crystal, system, functional, remark, result
gas-phase formation of PtI2(CO)2 and HCl from PtClI(CO)2 and HI by protonolysis, -, PBE0-D3(BJ)//ωB97X-D3(BJ), the same calculation in ωB97M-V missed its lab check on activation energies, enthalpic barrier at 298 K from infinitely separated reactants along the singlet reaction path 33.2 kJ/mol
single Ir adatom at a close-packed step of Ag(100), -, transition-state theory on PBEsol with r2SCAN+rVV10's prefactor, "the same calculation in r2SCAN+rVV10 missed its lab check on barriers; the adatom is metastable, as it's lower once it enters or rearranges the surface", terrace diffusion hop rate per path at 25 °C 2.7e-10 s⁻¹; terrace diffusion hop rate per path at 100 °C 7.5e-06 s⁻¹; terrace diffusion hop rate per path at 250 °C 0.87 s⁻¹; terrace diffusion hop rate per path at 400 °C 560 s⁻¹
amorphous 10:1:1 indium-gallium-zinc oxide, "O atom (neighbours Zn at 1.86 Å (which has 3 O), In at 2.12 Å (4 O), In at 2.15 Å (6 O); 2.6 Å from the defect) at an O vacancy with one H 2.6 Å away (charge -1; as H on metal; the missing O was bonded to 3 In; the metals nearest to the vacant site are In at 1.9 Å, In at 2.2 Å, In at 2.3 Å, In at 2.9 Å and Zn at 3.2 Å)", LAK on r2SCAN geometries, "such values missed their lab check; a learned potential made the glass; it may ionize in a larger cell; metals trap two of the electrons, and in HSE06 such forms are almost never as stable as charge +1", ¹⁷O NMR quadrupolar coupling parameter C_Q 5.10 MHz; quadrupolar asymmetry parameter ηQ 0.27
monoclinic ZrO2, "(La_Zr + N_O) complex, charge +1, spin 1/2, on the O site with 3 Zr at a mean 2.09 Å, about C1 symmetry, nucleus: Zr with 6 O at 2.06 to 2.29 Å and 1 N at 2.31 Å, 2.31 Å from the atom with the most spin", r2SCAN on HSE06 geometries, -, CQ(⁹¹Zr) 35.1 MHz; ∫(ρ↑ − ρ↓) dV over the atom's Voronoi cell -0.009 electrons
bare Ni(111), "ordered monolayer of the thiol C10H5F17S (R-SH → RS* + ½ H2, R = 1H,1H,2H,2H-perfluorodecyl)", r2SCAN+rVV10 on rev-vdW-DF2 geometries, this kind of calculation missed its lab check, "molecular areal density of lowest energy per molecule (candidates 2.4, 2.75 and 3.21) 3.21 molecules/nm²"
(100) LiF surface, "ligand transfer F* + Htfac → tfac* + HF (tfac = trifluoroacetylacetonate), which hands tfac to a top Li atom (originally bonded to 5 F), 1.18 nm² cell", r2SCAN+rVV10, the ligand ends on another atom, O-Li distance of the target bond in the product 3.04 Å
the reaction HI* → H* + I* on Rh(111) precovered with 1.9 acac per nm², "1.57 nm² cell, acac: acetylacetonate", optB88-vdW//rev-vdW-DF2, not checked against measurements, ΔrE for separately adsorbed species -1.91 eV
glassy Ga2O3, "O atom (bonded to 3 Ga; 2.74 Å from the defect) at an O vacancy (charge +2; the missing O was bonded to 3 Ga; nearest metals Ga at 1.6 Å, Ga at 2.5 Å, Ga at 2.7 Å, Ga at 3.2 Å and Ga at 3.3 Å)", DFT-r2SCAN, "not checked against measurements; a learned potential made the glass; without the cell's charged background, about 0.2 eV higher per unit of positive charge; with the core hole its sign may differ", initial-state contribution to the O 1s binding energy shift from the average over O atoms in the defect-free film 0.30 eV; initial-state oxygen 1s core-electron binding energy minus that of the same atom without the defect 0.26 eV